DFT results

Q: What does DFT-r2SCAN give for Pd4SnSi (Pnma)?
A: The mean Bader charge (Pd) is -0.38 e, the mean Bader charge (Sn) is 0.69 e and the mean Bader charge (Si) is 0.84 e.

Task: estimate the DFT-HSE06 result for orthorhombic Ba2SeF2 (Fddd).
Answer: calculated least direct gap 3.74 eV and calculated band gap with spin-orbit coupling 3.61 eV

Task: estimate the DFT-HSE06 result for rhombohedral Mn2MgBiO6 (R3).
Answer: calculated gap of one spin 3.73 eV

Q: What does DFT-r2SCAN give for rhombohedral GaZn6PdBa2 (R-3m)?
A: The states at the Fermi level is 0.45 per eV per atom.

Q: What does DFT-r2SCAN give for monoclinic GaCa2Si (P2_1/m)?
A: The mean Bader basin volume (Ca) is 15.6 Å³, the mean Bader basin volume (Ga) is 33.2 Å³ and the mean Bader basin volume (Si) is 35.8 Å³.

Q: What does r²SCAN+U give for triclinic V12Sr16O39 (P1)?
A: The energy above hull is 0.0 meV/atom and the density is 5.24 g/cm³.

Task: estimate the r²SCAN+U+rVV10 result for monoclinic Ti2HgBr6 (C2/m).
Answer: site moments (Ti) 0.89 μB

Q: What does r²SCAN+rVV10 give for monoclinic RbGeH2 (C2)?
A: The electron mass (at 2° from c) is 0.34 m_e, the electron mass (along b) is 0.45 m_e and the electron mass (at 2° from the normal to the bc plane) is 0.57 m_e.

Task: estimate the DFT-r2SCAN result for rhombohedral Al3FeSc2 (R-3m).
Answer: colour CIELAB (L*) 76, colour CIELAB (a*) -2, colour CIELAB (b*) 2 and colour CIELAB (C*) 3

Q: What does DFT-r2SCAN give for orthorhombic Ni2MgY2 (Immm)?
A: The states at the Fermi level per eV per atom of its element (Y 4d) is 0.82 and the states at the Fermi level per eV per atom of its element (Ni 3d) is 0.42.

Task: estimate the DFT-r2SCAN result for cubic IrPTe (P2_13).
Answer: calculated least direct gap with spin-orbit coupling 1.70 eV

Q: What does DFT-r2SCAN give for RbIF8 (P4/nmm)?
A: The electron density of states mass is 1.2 m_e, the effective density of conduction states at 300 K is 3.2e+19 per cm³, the distance to the next conduction band is 0.59 eV, the hole density of states mass is 29 m_e, the effective density of valence states at 300 K is 3.9e+21 per cm³ and the distance to the next valence band is 0.00 eV.

Q: What does DFT-r2SCAN give for rhombohedral Al3Ni4Hf (R-3m)?
A: The shear modulus is 59.3 GPa, the Young's modulus is 159 GPa, the Poisson ratio is 0.34, the density is 7.99 g/cm³, the hydrostatic bulk modulus is 171 GPa and the universal anisotropy index is 1.6.

Task: estimate the DFT-r2SCAN result for monoclinic PuSc2Li3S6 (C2/m).
Answer: energy above hull 18 meV/atom, cohesive energy 4.78 eV/atom, density 3.95 g/cm³ and formation energy with spin-orbit coupling -1.966 eV/atom

Task: estimate the DFT-r2SCAN result for monoclinic Al3Au2Ca (C2/m).
Answer: mean Bader basin volume (Ca) 14.1 Å³, mean Bader basin volume (Au) 35.5 Å³ and mean Bader basin volume (Al) 10.4 Å³

Task: estimate the DFT-r2SCAN result for hexagonal Zr5Sb3P (P6_3/mcm).
Answer: width of hyperbolic range 0.00 eV and mean interband ε2 from 800 to 2500 nm 38